Computed values

When oxygen-vacancy–nitrogen complex near the interface of an amorphous SiO<sub>2</sub> film on amorphous InGaZnO<sub>4</sub> (2.2 angstroms inside the InGaZnO<sub>4</sub> (amorphous) from interface 1) is calculated with HSE06 (remark: one site in one model; includes a wider rearrangement of the stack; not checked against measurements), the E<sub>b</sub>(N) at constant q = +1 (vs. free N atom, E<sub>b</sub> > 0 means bound) is 3.32 eV.